First-principles data

* wurtzite AlN, Ti–Zr complex ($\mathrm{Ti_{Al}}$–$\mathrm{Zr_{Al}}$), charge +1, spin 1/2, about Cs symmetry, nucleus: Al with 4 N at 1.86 to 1.90 Å, 3.23 Å from the atom with the most spin, mean of 2 alike: PBEsol on HSE06 geometries (remark: the isotropic part lacks core polarization) isotropic ²⁷Al HFCC 7.01 MHz, b(²⁷Al) = (A$_{∥}$ − A$_{iso}$)/2 1.00 MHz
* α-Al$_{2}$O$_{3}$ in R-3c, Zn–H complex ($\mathrm{Zn_{Al}}$–$\mathrm{H_{i}}$), charge +1, spin 1/2, about C1 symmetry, nucleus: Al with 6 O at 1.84 to 1.95 Å, 1.93 Å from the atom with the most spin: hybrid DFT (HSE06) (remark: the isotropic part lacks core polarization) isotropic ²⁷Al HFCC -15.0 MHz, b(²⁷Al) = (A$_{∥}$ − A$_{iso}$)/2 0.97 MHz